First-principles data

4H polytype SiC(11-20), adsorbed H coverage 22.4 nm⁻² on the initially clean surface (A = 1.07 nm² per surface cell) was studied in r²SCAN+rVV10 (remark: a rebuilt layer, which a real surface needn't reach; from a provisional projection), where its H-C ICOHP (avg.), added H attached to 1 C equals -8.59 eV and its avg. H-C bond order from ICOBI, added H on 1 C equals 0.90.